DFT results

zinc and vanadium co-doped AlN, rocksalt phase, at 16.7% and 8.33% of the cation sites, respectively, stress-free, Al36Zn8V4N48 SQS supercell, one configuration | HSE06 on r2SCAN+rVV10 geometries (remark: the same calculation in r2SCAN+rVV10 missed its lab check) | energy difference from the wurtzite phase, E − E_wurtzite: 366.1 meV per formula unit
2H-stacked WS2 (P63/mmc) in which bromine substitutes for 2.08% of the sulfur atoms (impurity density 7.7×10²⁰ cm⁻³), bulk layered material, ordered neutral dopants, lattice constants fixed at pristine r2SCAN+rVV10 values, SOC neglected | LAK on r2SCAN+rVV10 geometries (remark: not checked against measurements; its carriers are neither clearly free nor bound) | Br character of the CBM: 1.8 % | exchange splitting of the conduction band minimum (minority minus majority spin): 0.047 eV
gas-phase dissociation MoOCl(OiPr) → MoOCl + OiPr | B2GP-PLYP-D3(BJ)//ωB97X-D3(BJ) (remark: not checked against measurements) | D_0: 4.36 eV
InGaZnO4 in a low-density amorphous state at 5.53 g/cm³, O atom (bonded to 2 In and 1 Ga at 1.88 to 2.09 Å), quenched, defect-free, sample ID 6 | HSE06 on r2SCAN geometries (remark: such values missed their lab check; a learned potential made the glass) | ¹⁷O quadrupole coupling constant (C_Q): 5.37 MHz
first transition state in the aqueous cleavage of the Si-C bond of SiF3-CH3 (a cluster model of a low-k organosilicate) by HF2⁻, 2 further explicit waters, etchant at 1 mol/L, associative path; at this point: Si-F forms and H transfer | B3LYP-D4/C-PCM | Si-C bond distance (bond to the leaving group): 1.822 angstrom | magnitude of the imaginary vibrational frequency: 68 cm^-1 | Si···F distance for the bond being formed: 2.765 angstrom | angle between the forming bond and the leaving-group bond: 80 degrees
otherwise H-passivated Si(001)-2×1 surface, reaction SiHCl(g) → SiHCl* (addition to dangling bonds; the Si atom bridges the two sites) at the two atoms of one dimer (bare Ge and bare Ge), 2.36 nm² supercell | HSE06-D3(BJ)//r2SCAN+rVV10 (remark: r2SCAN+rVV10 missed its lab check on barriers; a barrierless path may exist; other bonds change too) | backward reaction barrier: 0.32 eV
LaPdIn2 in Cmcm, #63, at the r2SCAN equilibrium geometry, lattice constants ordered a < c < b | LAK + Boltzmann transport with a constant relaxation time (remark: the same calculation in r2SCAN missed its lab check on Hall coefficients for a constant mean free path; a component's sign depends on the scattering that is assumed) | ordinary low-field Hall coefficient R_H for B ∥ a at 295 K (negative for electrons): 1.03 ×10⁻¹⁰ m³/C | ordinary low-field Hall coefficient R_H for B ∥ b at 295 K (negative for electrons): -2.23 ×10⁻¹⁰ m³/C | normal Hall coefficient at 295 K in a weak magnetic field parallel to c (negative for n-type conduction): 4.18 ×10⁻¹⁰ m³/C | ordinary R_H at 295 K (low-field limit, directional average, negative if electron-like): 0.996 ×10⁻¹⁰ m³/C
free-standing ZrO2 slab (parent phase: non-polar orthorhombic Pbcn, orientation: (001), cation layers: 4), clean slab, indexed to a 5.0 × 5.6 × 5.2 Å bulk cell | r2SCAN+rVV10 (remark: not checked against measurements) | E(parent bulk) − E(monoclinic P21/c bulk): 142.5 meV per cation
the aqueous conversion of [Pb(C3H4N2)(H2O)5]²⁺ (pentagonal pyramidal, singlet, ligand bound by 1 ring N, protonated at ring N) to [Pb(C3H4N2)(H2O)4]²⁺ (square pyramidal, singlet, ligand bound by 1 ring N, protonated at ring N), balanced by liquid water; ligand, in any protonation state: pyrazole | ωB97M-V/SMD//B3LYP-D4 with 12 explicit outer waters and a learned potential's vibrations (remark: not checked against measurements; unsure by about 10 kJ/mol) | standard Gibbs energy change at 25 °C: 12.0 kJ mol⁻¹
non-crystalline SiBCN with 8 atom % H (represented by Si28B24N54C8H10), one N2 molecule, at rest in the lowest-energy site of one cell, centered 3.09 Å from the nearest atom of the pristine glass, shortest contact N–H 2.66 Å | r2SCAN+rVV10 (remark: the glass is a bond-switching model; bonds of the glass change; for the intact gas, which may also react with the glass; counted from a lower form of the glass) | atoms-in-molecules (AIM) net molecular charge: -0.04 e | bond length r of the molecule: 1.113 angstrom | largest atomic displacement u_max (glass atoms only): 0.76 angstrom | energy cost of deforming the glass: 0.01 eV
an isolated pair of neutral Sb and Pb atoms, lowest electronic state found, spin-unrestricted | scalar-relativistic r2SCAN | ⟨S²⟩(R = 0.9 Å): 1.29 | ⟨S²⟩(R = 1 Å): 0.76 | ⟨S²⟩(R = 1.1 Å): 0.75 | ⟨S²⟩(R = 1.2 Å): 0.75 | ⟨S²⟩(R = 1.3 Å): 0.75 | ⟨S²⟩(R = 1.4 Å): 0.75
Ti(OiPr)4 adsorbed on Mo(110), with half a layer of O in threefold hollows (2×1), coverage 0.55 per nm², reacted: split into TiC9H21O3 (on Mo and O) and C3H7O (on Mo), 1 Ti-O bond opened | rev-vdW-DF2 (remark: not checked against measurements; other products may be lower) | reactive chemisorption energy, gas-phase reference (negative = exothermic): -3.27 eV
Nb(110) with a terrace Cl coverage of 3.3 nm⁻², etch step *NbCl + *Cl → NbCl2(g) (the Nb is an adatom, and takes Cl from the terrace), 1.23 nm² supercell | rev-vdW-DF2//r2SCAN+rVV10 (remark: not checked against measurements; its electronic state is in doubt; the open-shell product is less sure; the saddle may be that of another motion) | overall barrier including desorption (largest rise from any state to a later one): 5.29 eV
clean Cu(111) surface after uptake of 4.6 I atoms/nm², removal of one surface atom as CuI(g), 0.66 nm² supercell | rev-vdW-DF2//r2SCAN+rVV10 (remark: not checked against measurements; an upper bound) | lowest-energy removal cost among the sites examined, any ligands taken off the surface: 4.12 eV
HCOO-covered Ru(10-15), supercell area of 1.35 nm² | rev-vdW-DF2 (remark: lies above a mixture of thinner and denser layers in rev-vdW-DF2) | Ē_f per adsorbate (θ = 8.1 nm⁻², zero of energy: H2O(g), CH4(g), H2(g)): 0.84 eV
gas-phase dissociation SiHMe⁺ → SiMe + H⁺ | ωB97M-V//ωB97X-D3(BJ) (remark: not checked against measurements) | dissociation energy D_0: 8.41 eV
CH3I adsorbed on the Si-terminated (10-11) surface of hexagonal MoSi2 | detailed balance with unit sticking on rev-vdW-DF2 (remark: this method missed its lab check on binding energies) | log10 of the desorption rate constant in s⁻¹ at 200 °C: 10.1 | log10 of the desorption rate constant in s⁻¹ at 300 °C: 10.8 | log10 of the desorption rate constant in s⁻¹ at 400 °C: 11.3
a-HfO2 with a surface OH coverage of 6.7 per nm², reaction Hf(NMe2)4 → HfC8H24N4(H)* (in which the surface's O-H bond parts, with what it took from the surface in brackets; Hf(NMe2)4 = tetrakis(dimethylamido)hafnium) at a full inhibitor layer of methanesulfonic acid (bound by MeSO3H + OH* → CH3SO3* + H2O; 4.2 per nm²), surface cell area 1.19 nm² | rev-vdW-DF2//r2SCAN+rVV10 (remark: not checked against measurements; one patch of a glass that a learned potential made; other bonds change too) | E_TS relative to the separated reactants: 1.00 eV | surface reaction barrier starting from the adsorbed state: 1.76 eV | change in transition-state energy on inhibition, inhibited minus uninhibited, most favourable site on each surface: 2.87 eV
2×1-reconstructed (100) face of silicon with each row consisting of identically oriented OH–Si–Si–H dimers, band of the symmetric Si-C stretch of CH3 bonded to Si (mixed with the symmetric Si-O stretch of O bonded to two Si; rock of CH3 bonded to Si; one mode per cell) at the reacting site after the step O-H* + SiMe3(NMe2) → O-SiMe3* + HNMe2, 1.2 nm² surface cell | PBEsol (remark: the product may have lower forms) | average length of the stretching bonds: 1.866 angstrom
pair of neutral Ne and Hf atoms in vacuum, vs. E_cm, classical scattering on the repulsive part of V(r), lowest state found | scalar-relativistic MP2 (remark: not checked against measurements; less sure, as one determinant describes the pair poorly) | momentum transfer cross-section σ_mt at a collision energy of 100 eV: 3.24 Å² | momentum transfer cross-section σ_mt at a collision energy of 300 eV: 1.92 Å² | momentum transfer cross-section σ_mt at a collision energy of 1000 eV: 1.01 Å² | momentum transfer cross-section σ_mt at a collision energy of 3000 eV: 0.503 Å²
cubic diamond (C), O(C) defect, most favourable atomic arrangement for each defect charge | r²SCAN | relaxation volume of the defect with charge -1, electron chemical potential at the VBM: 4.9 Å³ | relaxation volume at charge -1, Fermi level at the bottom of the conduction band: 4.1 Å³ | lower bound over defect orientations of the formation energy change per unit tensile biaxial strain in the (001) plane, charge -1, Fermi level at VBM: -327 meV/% | maximum dE_f/dε over defect orientations for biaxial tensile strain in the (001) plane, q = -1, E_F at the VBM: -83 meV/% | strain sensitivity of the defect formation energy under [110] uniaxial tensile stress, signed minimum over orientations (q = -1, Fermi level at VBM): -170 meV/% | max ∂E_form/∂ε for [110] uniaxial stress, tension positive, maximum taken over orientations, charge state q = -1, ε_F = VBM: 67 meV/%
gaseous MoCl5(NCO) | PBE0-D3(BJ) | total dipole moment: 0.67 D | ε_HOMO: -9.00 eV | computed frontier orbital energy gap: 3.32 eV | zero-point correction: 53.4 kJ mol⁻¹ | S⦵(298 K): 460 J/(mol K) | harmonic vibrational frequency of the most intense IR band: 2315 cm^-1
the gas-phase dissociation (CH2SiH3)2 → CH2SiH3 + CH2SiH3, parent molecule: 1,4-disilabutane | ωB97M-V//ωB97X-D3(BJ) (remark: not checked against measurements) | D_0: 3.54 eV
amorphous In-Ga-Zn oxide (In:Ga:Zn = 1:2:1), Ga atom (bonded to 4 O at 1.81 to 1.93 Å), defect-free, quenched sample 1 | HSE06 on r2SCAN geometries (remark: such values missed their lab check; a learned potential made the glass) | C_Q(⁷¹Ga): 17.5 MHz